Computed values

CoRh2CuAl8 (Cmmm), -2% biaxial strain in the (100) plane; GGA-PBE; density of states within about 0.4 eV of the Fermi energy: 0.429 states/eV per atom; strain energy: 9.533 meV atom⁻¹; mean in-plane stress σ_∥ (positive = tensile): -4.719 GPa
MgSnSiO5 (Amm2), +2.4% uniaxial strain along [001], other dimensions held; r2SCAN+SOC; strain energy: 6.321 meV atom⁻¹; uniaxial stress (+ tensile, − compressive): 7.465 GPa
MoRu3 (P-6m2); GGA-PBE; lattice parameter a: 2.743 Å; lattice constant c: 8.736 Å; calculated density: 11.64 g cm⁻³; nearest-neighbor distance averaged over all atoms: 2.679 Å; distance from molybdenum to the closest atom in its first coordination shell: 2.735 Å; maximum distance from Mo to its first-shell neighbors: 2.743 Å
Cd2Zn3Se4Te (Imm2), +3% biaxial strain in the (001) plane; revPBE; electron effective mass: 0.07 mₑ
ScInN2 (R-3m); DFT-LDA; lowest Γ-point phonon frequency excluding acoustic modes (imaginary reported as negative): 142.8 1/cm
Y3AlO6 (R3); BLYP (remark: doubtful); reciprocal of the direction-averaged inverse hole effective mass: 2.198 mₑ
AlAgCu2 (P-3m1), on the lattice of NiAgCu2; GGA-PBEsol; average Fermi velocity: 8.007 10⁵ m/s; (ρλ)_avg over directions: 9.089 10⁻¹⁶ Ω m²; ab-plane ρ × λ: 8.769 10⁻¹⁶ Ω m²; c-axis resistivity scaling figure of merit (ρ_0λ): 9.807 10⁻¹⁶ Ω m²
MnCoNi2 (F-43m); AM05; heat of formation: 0.11 eV per atom
PtPdCl8 (Imm2); GGA-PBE; atomic volume: 24.1 A^3/atom
Ga6Al2N7P (Cm); GGA-PBE; mean radius of the first coordination shell around the gallium site: 2.020 Å
PtPdNi2Si4 (Pm); GGA-PBE; lattice parameter a: 5.404 Å; cell length b: 3.448 Å; lattice constant c: 5.907 Å; calculated density: 8.015 g cm⁻³; nearest-neighbor distance averaged over all atoms: 2.350 Å; angle β between the conventional lattice vectors a and c: 90.43 °
cadmium metaarsenate (P-31m); r²SCAN; shear modulus (VRH average): 70.62 GPa; VRH Young's modulus: 183.8 GPa; single-crystal elastic constant C11: 352.7 GPa; single-crystal elastic constant C12: 150.7 GPa; single-crystal elastic constant C13: 78.69 GPa